{"formula": "Zn2Si2SbAs3", "sg": "C2, #5", "case": "(1 1 -1) facet, ZnAs termination above SiAs, from the bulk band edges", "xc": "HSE06", "VBM depth below vacuum [eV]": 5.21}
{"formula": "MgHgSn2As4", "sg": "I-4", "case": "(110) surface, ending in HgSnAs2 over MgSnAs2, from the bulk band edges", "xc": "HSE06", "VBM depth below vacuum [eV]": 5.36}
{"formula": "Li4Sr3Si2N6", "sg": "C2/m, #12", "case": "(1 1 -1) facet, Li termination above LiSrN, from the bulk band edges", "xc": "r²SCAN", "VBM depth below vacuum [eV]": 2.56}
{"formula": "RbNaS", "sg": "P4/nmm, #129", "case": "(0 0 1) facet, Rb termination above S, from the bulk band edges", "xc": "r2SCAN+rVV10", "VBM depth below vacuum [eV]": 3.04}